| crystal | space group | system | method | remark | result |
|---|---|---|---|---|---|
| free-standing HfO₂ slab (parent phase: monoclinic P21/c, orientation: (001), cation layers: 6) | - | 2×1 cell, bare, doped with 2 Y for Hf and 1 O vacancy per 53 Å² cell, dopants in the middle layers | PBEsol on r2SCAN+rVV10 geometries | not checked against measurements; the doped film is only metastable | dopant solution energy (bixbyite Y₂O₃ consumed, monoclinic HfO₂ formed) 0.785 eV per Y; magnitude of the doping-induced change in the vacuum-level step 0.14 eV |
| dissociation of adsorbed O₂ into 2 O adatoms on Ru(0001) at a Cp coverage of 1.9 nm⁻² | - | cell cross-section 1.59 nm^2 | harmonic transition-state theory on RPBE//rev-vdW-DF2 | any barrier to entering the layer is left out; the saddle is mainly another motion than the bond's breaking | log10(reaction probability per collision from the gas) at 300 °C, site blocking by the layer ignored 0.0 |
| strontium-doped Hf₀.₅Zr₀.₅O₂, monoclinic P21/c polymorph, 3.12% cation-site substitution, 1.56% of O sites vacant as compensation | - | coherent with the (001) plane of the polar phase at +2% biaxial strain, in its own most stable orientation, one SQS supercell (Zr₁₆Hf₁₅SrO₆₃) | r2SCAN+rVV10 | - | density ρ 7.741 g/cc; effective polar phonon wavenumber 341 cm⁻¹ |
| the aqueous cleavage of the Si-O bond of Si(OH)F2-OSiH3 (a cluster model of SiO2) by OH⁻ | - | 3 further explicit waters, etchant at 1 mol/L, an alternative to the lowest path found, associative path | ωB97M-V/SMD//B3LYP-D4 | this method missed its lab check | Gibbs energy of activation at 25 °C taken as the largest increase from the reactants or any preceding minimum 62.2 kJ mol⁻¹ |
| gaseous TiCl4(OMe2) | - | name: tetrachloro(dimethyl ether)titanium | B2GP-PLYP-D3(BJ)//ωB97X-D3(BJ) | not checked against measurements | vertical ionization potential 10.68 eV; adiabatic ionisation energy 9.63 eV; EA_vert 1.95 eV; EA_ad 2.48 eV; anion vertical detachment energy 2.85 eV |
| monoclinic HfO2 | P21/c | interstitial Hf, in its lowest form at each charge | HSEsol | not checked against measurements | relaxation volume for q = +2, E_F at the VBM 14.0 Å³; defect relaxation volume in charge state +2 at E_F = E_CBM 17.6 Å³; dE_f/dε_∥ ((001) biaxial strain, tension positive, charge state +2, E_F = E_VBM) -165 meV/%; strain coefficient of the formation energy for uniaxial stress along [100], tension positive, charge state q = +2, E_F = VBM 0 meV/% |
| gaseous Ge(CH2Ph)Cl3 | - | name: (benzyl)trichlorogermane | binary-encounter-Bethe (BEB) theory on Hartree-Fock orbitals with an ωB97M-V threshold | not checked against measurements | total ionization cross section at an incident electron energy of 10 eV 0.265 Å²; total ionization cross section at an incident electron energy of 12 eV 0.966 Å²; total ionization cross section at an incident electron energy of 15 eV 3.28 Å²; total ionization cross section at an incident electron energy of 20 eV 9.02 Å²; total ionization cross section at an incident electron energy of 30 eV 17.4 Å²; total ionization cross section at an incident electron energy of 50 eV 24.5 Å² |
| aqueous-phase reaction of HF₂⁻ with the hydrogen-terminated Si10 cage that cleaves the SiH-Si bond at a corner representing the (111) surface | - | plus 3 explicit H2O, etchant conc. 1 M, proceeding associatively | r2SCAN-D4/SMD//B3LYP-D4 | this method missed its lab check | free energy of the pre-reaction complex with respect to the isolated reactants at 25 °C 29.1 kJ mol⁻¹; G(TS1) − ΣG(isolated reactants) at 25 °C (Si–F bond formation and 2 H transfers) 68.8 kJ mol⁻¹; G(adduct intermediate) − G(separated reactants) at 25 °C 61.0 kJ mol⁻¹; ΔG(TS2) vs. separated reactants (Si-Si breaks, H transfer, 25 °C) 119.2 kJ mol⁻¹; Gibbs free energy of the product complex relative to the separated reactants at 25 °C -24.0 kJ mol⁻¹ |